r-TiAl<sub>2</sub>, (001) facet, 12.2 Å thick film by vdW-DF-cx (remark: doubtful: it includes the strain energy of another functional's geometry) → specific surface energy 2.0 J/m²
TiO2(B) in C2/m, (001) surface, 12.4 Å film by DFT-r2SCAN → specific surface energy 0.6 J/m²; vs measured: TiO2 (rutile, P42/mnm): mean surface energy = 2.2 J/m² (surface enthalpy)
NaCl-type BaO, (001) facet, 8.4 Å thick film by SevenNet-0 (machine-learned potential) → specific surface energy 0.3 J/m²
TaNbP2 in Imm2, (100) surface, 6.6 Å film by DFT-PBE (remark: doubtful: it includes the strain energy of another functional's geometry) → specific surface energy 2.7 J/m²
WC-type TaN, (11-20) facet, 10.3 Å thick film by DFT-PBE → specific surface energy 3.1 J/m²
L12 FeNi<sub>3</sub>, (111) facet, 4.0 Å thick film by DFT-PBE (remark: doubtful: it includes the strain energy of another functional's geometry) → specific surface energy 2.0 J/m²
Hf2Cd in I4/mmm, (001) surface, 13.7 Å film by DFT-PBE → specific surface energy 2.5 J/m²
L10 NiCu, (110) facet, 3.5 Å thick film by BLYP → specific surface energy 1.6 J/m²